Simulation summary

baddeleyite-type hafnium oxide, copper-zirconium pair (Cu_i–Zr_Hf), charge +2, spin 1/2, about C1 symmetry, nucleus: Hf with 7 O at 2.04 to 2.23 Å and 1 Cu at 2.55 Å, 2.55 Å from the atom with the most spin, the higher in isotropic coupling's size of 2 such by DD-PBE0 on HSE06 geometries (remark: hardly checked against measurements for such a metal; the isotropic part lacks core polarization) -> isotropic ¹⁷⁷Hf hyperfine coupling a -5.48 MHz, axial ¹⁷⁷Hf hyperfine coupling b (A∥ = a + 2b) -0.31 MHz